Calculated properties

crystal; symmetry; functional; calculated direct band gap [eV]; calculated Eg (with SOC) [eV]
Na4 Pb1 Se6 Si2; C2, #5; r2SCAN+rVV10; 2.47; 1.94